DFT results

crystal  symmetry  case  functional  density of states within about 0.2 eV of the Fermi energy [states/eV per atom]
hexagonal Hf2S (dihafnium sulfide)  #194  (11-20) slab, 10.0 Å film  r2SCAN meta-GGA  0.469
Y5Ru4Ni  P4/mmm  -  MVS  0.531
hexagonal MgIrGe (magnesium iridium germanide)  #189  (10-10) slab, 22.8 Å film  GGA-PBEsol  0.421
tetragonal NbIr5Ga4 intermetallic  #123  -  SOGGA  0.284